First-principles data

According to HSE06 on r²SCAN geometries, an O atom (bonded to 1 In and 3 Ga; to 3 Ga without the defect; 2.66 Å from the defect) at interstitial H (charge -1; as H on metal; nearest metals Ga at 1.5 Å, Zn at 2.7 Å, Ga at 2.8 Å, Ga at 3.0 Å and In at 3.0 Å) in low-density amorphous structure of InGaZnO4 at 5.24 grams per cubic centimetre (remark: such values missed their lab check; a learned potential made the glass; usually not the lowest form at this charge) has a C_Q (e²qQ/h) of ¹⁷O of 2.86 MHz. At the HSE06 on r²SCAN geometries level, an O atom (bonded to 1 In and 2 Ga; 3.67 Å from the defect) at interstitial H (charge -1; as a hydroxyl; nearest metals Ga at 2.4 Å, Zn at 2.7 Å, Ga at 2.8 Å, Zn at 2.8 Å and Zn at 3.0 Å) in amorphous In-Ga-Zn oxide (In:Ga:Zn = 3:1:1) (remark: such values missed their lab check; a learned potential made the glass; it may ionize in a larger cell; metals trap two of the electrons, and in HSE06 such forms are almost never as stable as charge +1; includes a lasting rearrangement of the glass) shows a C_Q (e²qQ/h) of ¹⁷O of 5.29 MHz. According to r2SCAN, an O atom (bonded to 2 In and 1 Zn; 3.03 Å from the defect) at an O vacancy holding one H (charge +1; as H on metal; the missing O was bonded to 4 In and 1 Zn; nearest metals Zn at 1.9 Å, In at 2.4 Å, In at 2.6 Å, In at 2.8 Å and In at 2.8 Å) in amorphous indium zinc oxide with an atomic In:Zn ratio of 5:1 (remark: such values missed their lab check; a learned potential made the glass) has a C_Q (e²qQ/h) of ¹⁷O of 5.03 MHz and a η (EFG) of 0.49. At the LAK on r²SCAN geometries level, an O atom (bonded to 1 Ga and 2 Zn at 1.83 to 1.94 Å) in amorphous gallium zinc oxide with an atomic Ga:Zn ratio of 1:5 (quenched structure 2, no defects) (remark: such values missed their lab check; a learned potential made the glass) shows a C_Q (e²qQ/h) of ¹⁷O of 4.51 MHz. At the HSE06 on r²SCAN geometries level, an O atom (bonded to 1 In and 2 Zn; 3.06 Å from the defect) at interstitial H (charge -1; as H on metal; nearest metals In at 1.8 Å, Zn at 1.8 Å, In at 3.0 Å, Zn at 3.1 Å and Zn at 3.2 Å) in amorphous In-Ga-Zn oxide (In:Ga:Zn = 2:1:2) (remark: such values missed their lab check; a learned potential made the glass; usually not the lowest form at this charge) shows a C_Q (e²qQ/h) of ¹⁷O of 4.67 MHz. According to HSE06 on r²SCAN geometries, an O atom (bonded to 1 In and 2 Ga; to 2 In and 1 Ga without the defect; 3.11 Å from the defect) at an O vacancy holding one H (charge +1; as H on metal; the missing O was bonded to 1 In, 2 Ga and 1 Zn; nearest metals Ga at 2.0 Å, Ga at 2.2 Å, Zn at 2.2 Å, In at 2.6 Å and Ga at 2.9 Å) in amorphous indium gallium zinc oxide with an atomic ratio of In:Ga:Zn = 2:3:1 (remark: such values missed their lab check; a learned potential made the glass; includes a lasting rearrangement of the glass) has a C_Q (e²qQ/h) of ¹⁷O of 5.00 MHz. At the HSE06 on r²SCAN geometries level, an O atom (bonded to 4 In; 2.94 Å from the defect) at an O vacancy holding one H (charge -1; as H on metal; the missing O was bonded to 4 In; nearest metals In at 1.7 Å, In at 1.9 Å, In at 2.2 Å, In at 3.1 Å and In at 3.7 Å) in amorphous indium gallium zinc oxide with an atomic ratio of In:Ga:Zn = 10:1:1 (remark: such values missed their lab check; a learned potential made the glass; it may ionize in a larger cell; metals trap two of the electrons, and in HSE06 such forms are almost never as stable as charge +1) shows a C_Q (e²qQ/h) of ¹⁷O of -2.94 MHz. At the r2SCAN level, an O atom (bonded to 3 Ga and 1 Zn; to 3 Ga without the defect; 3.33 Å from the defect) at an O vacancy (charge +2; the missing O was bonded to 1 In, 1 Ga and 1 Zn; nearest metals Zn at 1.7 Å, Ga at 2.0 Å, In at 2.3 Å, Ga at 2.6 Å and Ga at 2.8 Å) in amorphous indium gallium zinc oxide with an atomic ratio of In:Ga:Zn = 1:3:2 (remark: such values missed their lab check; a learned potential made the glass; the sign means little, as η is near 1) shows a C_Q (e²qQ/h) of ¹⁷O of 3.10 MHz and a η (EFG) of 0.94. At the r2SCAN level, an O atom (bonded to 1 In and 3 Ga at 2.00 to 2.14 Å) in amorphous indium gallium zinc oxide with an atomic ratio of In:Ga:Zn = 2:1:1 (quenched structure 4, no defects) (remark: such values missed their lab check; a learned potential made the glass) shows a C_Q (e²qQ/h) of ¹⁷O of 2.10 MHz and a η (EFG) of 0.56. According to LAK on r²SCAN geometries, an O atom (bonded to 3 In and 1 Zn; to 3 In without the defect; 3.58 Å from the defect) at interstitial H (charge -1; as H on metal; nearest metals Zn at 1.7 Å, In at 1.9 Å, In at 2.9 Å, Zn at 3.1 Å and In at 3.5 Å) in amorphous indium gallium zinc oxide with an atomic ratio of In:Ga:Zn = 5:1:3 (remark: such values missed their lab check; a learned potential made the glass; usually not the lowest form at this charge; includes a lasting rearrangement of the glass) has a C_Q (e²qQ/h) of ¹⁷O of 3.26 MHz. According to r2SCAN, an O atom (bonded to 3 In and 1 Ga; 2.72 Å from the defect) at an O vacancy holding one H (charge -1; as H on metal; the missing O was bonded to 3 In and 1 Ga; nearest metals In at 2.0 Å, Ga at 2.1 Å, In at 2.5 Å, In at 3.3 Å and In at 3.6 Å) in amorphous indium gallium oxide with an atomic In:Ga ratio of 3:1 (remark: such values missed their lab check; a learned potential made the glass; it may ionize in a larger cell; metals trap two of the electrons, and in HSE06 such forms are almost never as stable as charge +1; includes a lasting rearrangement of the glass) has a C_Q (e²qQ/h) of ¹⁷O of -2.80 MHz and a η (EFG) of 0.85. According to LAK on r²SCAN geometries, an O atom (bonded to 1 In, 1 Ga and 2 Zn at 1.91 to 2.08 Å) in amorphous indium gallium zinc oxide with an atomic ratio of In:Ga:Zn = 2:2:1 (quenched structure 2, no defects) (remark: such values missed their lab check; a learned potential made the glass) has a C_Q (e²qQ/h) of ¹⁷O of -1.89 MHz.